Within r2SCAN on HSE06 geometries, the (Ti_Hf–Al_Hf) defect complex in ordered Hf0.5Zr0.5O2 (space group Pc, no. 7) (polar orthorhombic phase, Hf and Zr in alternate (001) planes, charge 0, spin 1/2, about C1 symmetry, nucleus: Zr with 7 O at 2.05 to 2.34 Å, 3.57 Å from the atom with the most spin) (remark: a lower, rearranged state exists) is found to have a CQ(⁹¹Zr) of -27.0 MHz and a Voronoi atomic spin population ρ of -0.001 electrons. Within PBEsol on HSE06 geometries, vanadium at an interstitial site in zinc-blende Si0.5Ge0.5 (an ordered alloy, charge +1, spin 2, about Td symmetry, nucleus: Ge with 4 Si at 2.40 to 2.46 Å and 1 V at 2.81 Å, 2.81 Å from the atom with the most spin, mean of 6 alike) (remark: the ground state is unsure; not a gapped ground state in this method; the isotropic part lacks core polarization) is found to have an a_iso(⁷³Ge) of 0.48 MHz and a ⁷³Ge axial hyperfine parameter b (defined by A∥ = a + 2b) of -1.03 MHz.